Computed values

compound  case  method  remark  isotropic component of the ¹⁷O hyperfine tensor [MHz]  principal value of A(¹⁷O) with the smallest magnitude [MHz]  principal ¹⁷O hyperfine coupling constant of intermediate magnitude [MHz]  largest-magnitude principal component of the oxygen-17 hyperfine interaction [MHz]
InGaZnO4 (amorphous)  O atom (neighbours Ga at 1.79 Å (which has 3 O), Zn at 1.97 Å (5 O), Zn at 2.00 Å (5 O); 2.6 Å from the defect) at an O vacancy (charge +1; the missing O was bonded to 1 In, 1 Ga and 2 Zn; nearest metals Ga at 1.9 Å, Zn at 2.0 Å, In at 2.5 Å, Zn at 2.6 Å and Zn at 3.3 Å)  DFT (r2SCAN)  not checked against measurements; a learned potential made the glass; it may ionize in a larger cell; this form is never the stable one in HSE06  -53.7  -42.7  -42.8  -75.7